Calculated properties

orthorhombic RhSi in Pnma, interstitial C diffusion by DFT (r2SCAN) (remark: not checked against measurements) → migration barrier for diffusion along [100] (without zero-point energy) 1.25 eV, migration barrier for diffusion along [100] (with zero-point energy) 1.21 eV